Relaxed structures from a DFT study of interstitial F in Al4Sb3As (P-43m)

They can include metastable forms and reference structures, such as a clean host or a free molecule. Learned potentials proposed many of the starting structures, and made any amorphous part.

A periodic cell (Al24As6FSb18, net moment 1 μB), relaxed in DD-RSH-CAM with forces of up to 0.11 eV/Å left:
49
Lattice="-6.0351 -6.0351 6.0351 -6.0351 6.0351 6.0351 -6.0351 0 -12.0703" pbc="T T T"
Al -10.615 -1.464 -7.486
Al -7.397 1.311 -7.54
Sb -9.052 -3.026 -6.038
As -5.987 -0.056 -6.018
Sb -9.059 2.678 -6.041
Al -7.482 -1.47 -4.59
Al -4.62 1.476 -4.571
Al -10.643 -4.539 -4.532
Al -10.708 1.308 -4.533
Sb -12.127 -2.979 -3.006
Sb -6.019 -3.011 -3.004
Sb -9.039 -0.043 -2.991
Sb -3.025 0.011 -3.031
Sb -12.011 3.056 -3.037
Al -13.494 1.496 -1.507
Al -7.457 1.474 -1.487
Al -10.638 -1.452 -1.431
Al -4.57 -1.429 -1.442
Al -10.546 4.554 -1.4
Al -16.319 -1.174 -1.128
Sb -9.072 -3.009 0.018
F -15.082 -0.384 -0.013
As -6.034 0.021 -0.003
As -12.028 0.07 -0.039
Sb -8.959 3.009 0.057
Al -13.837 -1.2 1.137
Al -7.494 -1.429 1.44
Al -10.593 1.466 1.459
Al -4.609 1.469 1.484
Al -7.39 4.593 1.531
Sb -12.238 -2.933 2.852
Sb -6.041 -3.008 3
Sb -9.04 0.011 3.03
Sb -3.021 -0.046 2.979
Sb -15.106 0.05 3.092
Sb -5.861 3.103 3.181
Al -10.708 -1.453 4.499
Al -7.505 -4.565 4.567
Al -13.509 1.479 4.621
Al -7.439 1.471 4.569
Sb -9.141 -3.033 5.975
As -6.082 -0.062 6.02
As -12.068 0 6.027
Sb -9.028 3.022 6.008
As -6.076 -5.962 6.069
Al -7.56 -1.484 7.431
Al -10.632 1.48 7.436
Al -7.462 4.579 7.457
Sb -9.033 0.06 8.964

A periodic cell (Al24As6FSb18, charge -1), relaxed in DD-RSH-CAM:
49
Lattice="-6.0351 -6.0351 6.0351 -6.0351 6.0351 6.0351 -6.0351 0 -12.0703" pbc="T T T"
Sb -9.027 0.015 -9.059
Al -10.606 -1.403 -7.471
Al -7.482 1.455 -7.455
Al -10.602 4.57 -7.486
Sb -9.06 -2.935 -5.996
As -12.055 0.022 -6.001
As -6.001 0.023 -6.02
Sb -9.091 2.963 -6.008
Al -7.45 -1.407 -4.576
Al -10.598 -4.542 -4.538
Al -10.663 1.483 -4.493
Al -4.611 1.519 -4.544
Al -13.458 4.559 -4.528
Sb -12.08 -2.982 -2.978
Sb -9.003 0.035 -3.008
Sb -3.013 0.038 -3.013
Sb -12.199 2.915 -2.87
Al -10.518 -1.458 -1.456
Al -7.424 1.519 -1.481
Al -10.662 4.548 -1.45
Al -4.568 -1.426 -1.443
Al -13.689 1.18 -1.155
Sb -9.001 -3.023 0.031
As -18.071 0.001 0.035
F -14.603 0.006 -0.004
As -11.808 0.024 0.027
As -6.017 0.032 0
Sb -9.004 3.061 -0.005
Al -13.689 -1.156 1.184
Al -7.454 -1.426 1.464
Al -10.499 1.501 1.495
Al -4.571 1.471 1.459
Al -7.47 4.627 1.452
Sb -12.184 -2.884 2.905
Sb -6.013 -3.003 3.042
Sb -12.049 3.026 3.025
Sb -6.051 3.027 3.019
Sb -15.113 0.015 3.097
Sb -9.009 0 3.067
Al -10.648 -1.478 4.542
Al -7.457 -4.595 4.614
Al -13.493 1.446 4.607
Al -7.464 1.462 4.622
Sb -9.05 -3.011 6.016
As -12.03 0.012 6.036
Sb -9.027 3.056 6.048
Al -7.484 -1.447 7.476
Al -10.604 1.48 7.475
Sb -9.072 -0.007 9.003

A periodic cell (Al24As6FSb18, charge -1), relaxed in DD-RSH-CAM:
49
Lattice="-6.0351 -6.0351 6.0351 -6.0351 6.0351 6.0351 -6.0351 0 -12.0703" pbc="T T T"
Al -7.443 1.476 -7.58
Sb -9.037 -2.945 -6.071
As -6.049 0.022 -6.067
Sb -9.012 2.958 -6.063
Al -10.463 -4.85 -4.874
Al -13.479 -1.491 -4.584
Al -7.5 -1.402 -4.597
Al -10.614 1.447 -4.616
Al -4.607 1.461 -4.623
Sb -11.937 -3.121 -3.159
Sb -3.059 -0.001 -3.072
Sb -12.044 3.057 -3.058
Sb -6.051 -2.997 -3.039
Sb -9.075 0.012 -3.004
Al -10.686 -1.468 -1.495
Al -4.604 -1.42 -1.458
Al -13.529 1.496 -1.506
Al -7.495 1.47 -1.457
Al -10.612 4.594 -1.434
Al -16.492 -1.155 -1.179
Sb -9.082 -2.979 -0.013
F -15.583 -0.001 -0.002
As -12.108 0.004 -0.026
As -6.052 0.029 0.004
As -0.277 0.022 -0.02
Sb -9.053 3.02 0.02
Al -7.497 -1.437 1.445
Al -10.637 1.436 1.426
Al -13.543 -1.467 1.458
Al -1.554 -1.467 1.467
Al -4.642 1.517 1.477
Al -7.454 4.549 1.494
Sb -12.052 -3.007 3.019
Sb -6.046 -3.016 3.015
Sb -9.044 0.036 3.012
Sb -3.073 0.03 3.009
Sb -15.069 0.001 3.07
Sb -5.911 3.152 3.136
Al -7.61 -4.534 4.537
Al -10.632 -1.401 4.583
Al -4.614 -1.412 4.585
Al -13.534 1.484 4.599
Al -7.453 1.518 4.551
Sb -9.103 -2.972 6.037
As -12.113 0.007 6.038
As -6.07 0.022 6.022
Sb -9.1 3.01 6.01
Al -10.642 1.438 7.46
Sb -9.026 0.011 8.976
